Simulation summary

crystal	system	functional	d(Si–Si) in the product, shorter of two new bonds [angstrom]	newly formed Si–Si bond length in the product (longer of two) [angstrom]
otherwise H-terminated Si(001)-(2×1) with rebonded SB steps	reaction SiHCl(g) → SiHCl* (addition to dangling bonds; the Si atom bridges the two sites) at two neighbouring rebonded atoms at a step's foot (bare Si and bare Si), 4.73 nm² supercell	r²SCAN+rVV10	2.39	2.39